Computed values

Compound & Symmetry & System & Functional & Remark & Result \\
\hline
IrTa & I4$_{1}$/amd, #141 & $\mathrm{Ti_{Ta}}$, substituted fraction x = 1/18 & r2SCAN+rVV10 & - & electronic density of states near the Fermi level (within about 0.4 eV) 0.512 states/eV per atom \\
MoNi$_{3}$Pt$_{4}$ & C2/m, #12 & $\mathrm{Au_{Ni}}$ (next to 4 Mo and 8 Pt), substituted fraction x = 1/12 & r²SCAN & doubtful & total spin magnetic moment of the cell 13.7 μB \\
In$_{2}$SSn (110) & I$\bar{4}$2d, #122 & 4.4 Å thick film & GGA-PBEsol & - & ionization potential (IP) 4.80 eV \\
S$_{3}$Se$_{5}$Ta$_{2}$W$_{2}$ & P3m1, #156 & $\mathrm{Se_{S}}^{0}$ (site 2 of 3), relative to the pure elements, supercell of 36 atoms & r2SCAN+rVV10 & - & defect formation enthalpy ΔH$_{f}$ 0.44 eV \\
Ba$_{3}$GaO$_{5}$ & I4/mcm, #140 & $\mathrm{N_{O}}$ (14-fold site), substituted fraction x = 1/20 & HSE & - & electronic density of states near the Fermi level (within about 0.4 eV) 0.683 states/eV per atom \\
CrRu$_{3}$ (100) & Imm2, #44 & 4.0 Å thick film & HISS & doubtful: it includes the strain energy of another functional's geometry & surface energy σ 3.12 J/m² \\
AuInNi$_{2}$ (10$\bar{1}$0) & P6mm, #183 & 5.8 Å thick film & r²SCAN & - & E$_{vac}$ − E$_{F}$ 4.38 eV \\
Te$_{6}$W$_{2}$Zr & P$\bar{3}$1m, #162 & - & r2SCAN+rVV10 & - & V/N 27.4 A^3/atom \\
As$_{4}$BGa$_{4}$Sb (11$\bar{2}$0) & R3m, #160 & 7.9 Å thick film & rev-vdW-DF2 & - & theoretical minimum vertical band gap 1.150 eV \\
C$_{2}$FeY$_{2}$ (001) & C2/m, #12 & 5.6 Å thick film & HSE & - & theoretical band-gap energy 0.00 eV \\
Ge$_{2}$Rh$_{2}$Sm & I4/mmm, #139 & - & PBEsol+U & - & theoretical band-gap energy 0.00 eV \\
Hf$_{2}$NbO$_{8}$Sc & I$\bar{4}$, #82 & $\mathrm{Vac_{O}}^{0}$ (3-fold site), calculated in a cell of 24 atoms & GGA-PBEsol & - & theoretical widest DOS gap near the Fermi level E$_{F}$ 2.788 eV; theoretical gap between the highest occupied and lowest unoccupied levels 0.099 eV \\